With PBE0-D3(BJ)/SMD//B3LYP-D4, we obtain for the solution-phase oxidation by HO2⁻ of the Ge–Si linkage in Ge(SiH3)F2–SiH3 (a cluster mimicking SiGe, with water as solvent) (3 further explicit waters, etchant at 1 mol/L, a second alternative to the lowest path found, multistep oxidation) (remark: this method missed its lab check; rough, as a constrained structure stands in for a saddle; ωB97M-V's barriers for Ge and SiGe are far above those from measured etch rates) a Gibbs energy barrier at 25 °C (largest rise from the reactants or any minimum reached first) of 65.5 kJ/mol. With optB88-vdW//rev-vdW-DF2, we obtain for CH3OH* → CH3O* + H* on Cp-precovered Ir(111) (1.9 Cp/nm²) (1.61 nm² cell) (remark: the same calculation in rev-vdW-DF2 missed its lab check on clean surfaces' barriers; the layer has a lower arrangement that the search missed; it binds differently on the clean surface; the clean surface's cell may differ in width) an energy of the transition state less that on the clean surface, both relative to the gas of 0.04 eV. With DFT-r2SCAN, we obtain for Sc at the Ga position next to interstitial N in Ga1 N1 (charge 0, C1 but nearly Cs symmetry, local vibrational mode: the 3rd highest of 3, in a phonon gap) a share of the mode's kinetic energy (on an N 1.34 Å from the defect's N) of 0.38, a share of the mode's kinetic energy (on a Ga 1.84 Å from the defect's N) of 0.22, a share of the mode's kinetic energy (on the defect's N) of 0.17 and a share of the mode's kinetic energy (on a Sc 2.00 Å from the defect's N) of 0.10. Calculations on the gas-phase dissociative ionization e⁻ + Fe(CO)3(thf) → Fe(CO)2(thf) + CO⁺ + 2 e⁻ (thf: tetrahydrofuran) with PBE0-D3(BJ)//ωB97X-D3(BJ) (remark: not checked against measurements) yield a thermochemical threshold energy at 0 K of 15.48 eV. Calculations on layered hexagonal (held flat) ZnO with Cd on 8.33% of the cation sites (clamped to the wurtzite phase's (0001) plane at +1% biaxial strain, one quasi-random Zn44Cd4O48 cell) with r2SCAN+rVV10 (remark: not checked against measurements) yield an energy relative to the wurtzite film of 192.8 meV per formula unit. With harmonic transition-state theory on RPBE//rev-vdW-DF2, we obtain for the reaction AlH3(N(CH3)3)* → AlH2(N(CH3)3)* + H* on Al-terminated Al3Ti(110) precovered with 7.1 CH3 per nm² (1.4 nm² cell) (remark: an adsorbed state may be short-lived; the layer has a lower arrangement that the search missed; the layer rearranges into a higher form than its reference, and a lower one may exist; the search may have missed a lower arrangement of the layer; the layer is metastable; may be too fast, as any rise to the separated fragments isn't counted; the reactant is unbound in this method, so this means little) a log10 of the forward rate constant in s⁻¹ (200 °C) of 9.9, a log10 of the forward rate constant in s⁻¹ (300 °C) of 10.4 and a log10 of the forward rate constant in s⁻¹ (400 °C) of 10.8. With rev-vdW-DF2//r2SCAN+rVV10, we obtain for the ligand transfer F* + CCl4 → Cl* + CFCl3, which hands Cl to a top Al atom (originally bonded to 4 F and 2 O) on amorphous-state AlOF (1.39 nm² cell) (remark: r2SCAN+rVV10 missed its lab check on barriers; a higher saddle may lie on the way; includes a rearrangement after desorption; one site of one small amorphous model; the starting site has a lower form) an overall barrier (largest rise from any state to a later one, desorption included) of 1.17 eV. With r2SCAN+rVV10, we obtain for tetragonal (P42/nmc) Hf0.5Zr0.5O2 with Sc on 6.25% of the cation sites and Cl on 3.12% of the anion sites (stress-free, one quasi-random Hf15Zr15Sc2O62Cl2 cell) (remark: the tetragonal cell is distorted, and is tetragonal only on average) an effective coordination number of O of 3.4, a mean bond length of O of 2.140 Å, an effective coordination number of Cl of 3.4 and a mean bond length of Cl of 2.545 Å. With ωB97M-V/SMD//B3LYP-D4 with no outer waters, we obtain for [Cu(C2H4NO2)(H2O)] dissolved in water (distorted T-shaped, singlet, ligand bound by 1 O on N and 1 carbonyl O, protonated at amide N; ligand, in any protonation state: acetohydroxamate) a HOMO energy of -8.230 eV, a LUMO energy (may be a diffuse state) of 0.620 eV, a continuum solvation energy of -92.0 kJ/mol and a dipole moment of 3.51 D. With DFT-r2SCAN, we obtain for an O atom (bonded to 2 In, 1 Ga and 1 Zn; 3.02 Å from the defect) at an O vacancy holding one H (charge -1; as H on metal; the missing O was bonded to 1 In, 1 Ga and 1 Zn; nearest metals Ga at 1.8 Å, Zn at 2.5 Å, In at 2.6 Å, Zn at 3.0 Å and In at 3.5 Å) in amorphous In-Ga-Zn oxide (In:Ga:Zn = 4:2:3) (remark: not checked against measurements; a learned potential made the glass; it may ionize in a larger cell; metals trap two of the electrons, and in HSE06 such forms are almost never as stable as charge +1; without the cell's charged background, about 0.2 eV higher per unit of positive charge; with the core hole its sign may differ) an initial-state O 1s binding-energy shift (relative to its element's mean in the defect-free film) of 0.35 eV and an initial-state O 1s binding-energy shift (relative to the same atom without the defect) of 0.15 eV. Calculations on Fe at the La position in A-type La2O3 (charge +3, spin 2, about C1 symmetry, nucleus: La with 7 O at 2.32 to 2.79 Å, 3.44 Å from the atom with the most spin) with DFT-HSE06 (remark: this charge is never the stable one; a lower, rearranged state exists) yield a net spin on the atom (in its Voronoi cell) of 0.005 electrons, a net s spin on the atom (in its PAW sphere) of 0.001 electrons, a net p spin on the atom (in its PAW sphere) of 0.002 electrons and a net d spin on the atom (in its PAW sphere) of 0.001 electrons. Calculations on tin interstitial in amorphous In2O3 (Fermi level at mid-gap) with DFT-r2SCAN (remark: not checked against measurements; a learned potential made the glass; the cell was lower at charge +3, which isn't counted) yield a most stable charge state of 4 e. Calculations on an F atom (in F4Ta; bonded to Ta, and to Hf of the surface; F-Ta 2.00 Å, F-surface Hf 2.20 Å) of reacted TaF5 (split into F4Ta (on Hf and O) and F (on Hf)) on clean (-111) face of HfO2 in the monoclinic phase (coverage 0.76 per nm²) with HSE06 ΔSCF on r2SCAN+rVV10 geometries (remark: not checked against measurements; other products may be lower) yield a core-level F 1s binding-energy shift (relative to F bonded to Ta in gaseous TaF5, a mean over 5 such atoms) of -2.41 eV. Calculations on the SiH2I2* → SiHI2* + H* reaction on Ni-precovered (22.9 Ni/nm²), Ni-terminated δ-Ni2Si(100) with axes b < a < c (1.05 nm² cell) with r2SCAN+rVV10//rev-vdW-DF2 (remark: the same calculation in rev-vdW-DF2 missed its lab check on clean surfaces' barriers; may include the slab's own magnetism; an adsorbed state may be short-lived; the saddle is mainly another motion than the bond's breaking; further bonds break past the saddle) yield a reverse activation barrier from the separately adsorbed products of 2.07 eV. Calculations on anti-site disordering in Al1 Os1 (Pm-3m) (long-range order parameter 0.00, where 1 is ordered and 0 random, begun with parallel moments) with r2SCAN on PBEsol geometries (remark: run without spin, though such a defect may be magnetic; the lattice partly rebuilt itself on relaxing; a cell changed shape, which a film might not allow; this functional tends to overestimate metals' moments; relaxed without spin) yield a density of states at the Fermi level of 0.54 states/(eV atom) and an energy above the perfect crystal of 0.271 eV/atom. Calculations on a Ga atom (bonded to 5 O; 3.92 Å from the defect) at an O vacancy (charge 0; the missing O was bonded to 1 In and 2 Ga; nearest metals Ga at 1.4 Å, In at 1.7 Å, Ga at 2.6 Å, Ga at 3.5 Å and Ga at 3.5 Å) in amorphous indium gallium oxide with an atomic In:Ga ratio of 1:5 with DFT-r2SCAN (remark: such values missed their lab check; a learned potential made the glass; includes a lasting rearrangement of the glass) yield a quadrupole coupling C_Q of ⁷¹Ga of 16.5 MHz and a field-gradient asymmetry η of 0.14. With r2SCAN ΔSCF on r2SCAN+rVV10 geometries, we obtain for a surface O atom (bonded to H and 2 Zr; 0.1 Å above the adsorbate-free surface's top heavy atom) beside reacted CF3COOH (split into C2F3O2 (on Zr) and H (on O)) on clean (-111) face of ZrO2 in the monoclinic phase (coverage 0.75 per nm²) (remark: its lab check passed, but had no case like this; other products may be lower) a core-level O 1s binding energy (from the vacuum level of the adsorbate-free surface, calibrated to one measured line) of 536.79 eV, a core-level O 1s binding-energy shift (relative to the substrate's own line) of 1.64 eV, an initial-state part of the O 1s shift (relative to the substrate's own line) of 0.41 eV and a final-state (screening) part of the O 1s shift (relative to the substrate's own line) of 1.23 eV. Calculations on the transition state of the gas-phase protolysis SiCl3OH + H2O → SiCl2(OH)2 + HCl (singlet path) with ωB97X-D3(BJ) yield a magnitude of the imaginary frequency of 234 cm-1 and a total Hirshfeld charge on the first reactant's atoms of -0.26 e. With r2SCAN ΔSCF, we obtain for an O atom (of a hydroxyl; neighbours In at 2.25 Å (which has 6 O), In at 2.36 Å (6 O), In at 2.37 Å (4 O); H at 0.999 Å; 1.0 Å from the defect) at interstitial H (charge -1; as a hydroxyl; nearest metals In at 2.6 Å, In at 2.6 Å, In at 2.7 Å, Ga at 3.1 Å and In at 3.1 Å) in amorphous 4:1:1 indium-gallium-zinc oxide (remark: a learned potential made the glass; metals trap two of the electrons, and in HSE06 such forms are almost never as stable as charge +1; includes a lasting rearrangement of the glass; without the cell's charged background, about 0.2 eV higher per unit of positive charge) a core-level O 1s binding-energy shift (relative to its element's mean in the defect-free film) of 1.39 eV. With DD-r2SCAN, we obtain for Ge at the Si position next to a missing C atom in 4H-SiC (on the hexagonal site of Si and the quasi-cubic site of C, net spin 1 μB at charge -1 and 0 μB at charge -2) (remark: such values missed their lab check) an emission width at 0 K (hole capture at charge -2) of 0.35 eV. Calculations on an O atom (bonded to 2 In and 1 Ga; 2.83 Å from the defect) at an O vacancy holding one H (charge -1; as H on metal; the missing O was bonded to 2 In and 2 Ga; nearest metals In at 1.6 Å, In at 2.0 Å, Ga at 2.2 Å, Ga at 3.0 Å and Ga at 3.3 Å) in amorphous indium gallium oxide with an atomic In:Ga ratio of 2:1 with LAK on r2SCAN geometries (remark: such values missed their lab check; a learned potential made the glass; it may ionize in a larger cell; metals trap two of the electrons, and in HSE06 such forms are almost never as stable as charge +1; includes a lasting rearrangement of the glass) yield a quadrupole coupling C_Q of ¹⁷O of 4.28 MHz. Calculations on Si at the Y position next to a missing O atom in cubic Y2O3 (charge +3, C1 symmetry) with RPBE at r2SCAN's lattice yield a mean distance from Si to 4 O neighbours (for the defect's Si) of 1.692 Å. With rev-vdW-DF2//r2SCAN+rVV10, we obtain for the reaction Cr* + NbCl5(g) → [1 Nb in Cr's place, with 2 Cl adsorbed]* + CrCl3(g) at a top Cr atom (originally bonded to 5 O) on clean (01-12) surface of Cr2O3 (1.32 nm² cell) (remark: not checked against measurements) a reaction energy of the conversion of -1.10 eV. Calculations on Ca on B's site next to a vacancy of B in BN (F-43m) (in the lowest form on its migration path) with DFT-PBEsol (remark: not checked against measurements) yield a lowest principal value of the elastic dipole (positive if it expands the crystal) (charge -4, Fermi level at the valence band top) of 25.7 eV, a middle principal value of the elastic dipole (positive if it expands the crystal) (charge -4, Fermi level at the valence band top) of 53.9 eV and a highest principal value of the elastic dipole (positive if it expands the crystal) (charge -4, Fermi level at the valence band top) of 60.6 eV.